Calculated properties

Compound	Space group	Functional	Hyperbolic bandwidth [eV]	Metric chroma (C*)	Lightness in CIE L*a*b* colour space	red–green coordinate a*	b*	Plasma energy (minimum over polarisation directions) [eV]
ThNiSi	I41md	r2SCAN+rVV10	0.00	3	77	-1	2	2.64
BaCaCuGa intermetallic	Amm2	r2SCAN	0.00	5	77	0.00	5	2.31
tantalum beryllium silicide (Ta2Be2Si)	Cmcm	r2SCAN+rVV10	0.00	4	75	1	4	3.12
tantalum niobium sulfide (TaNbS)	P4/nmm	r2SCAN	0.00	8	77	0.00	8	2.19